First-principles data

monoclinic ZrO2 (P21/c), S on O's site, charge +2, at a 3-fold site of O, C1 symmetry by RPBE at r2SCAN's lattice => sulfur–oxygen bond distance in the defect center 1.725 Å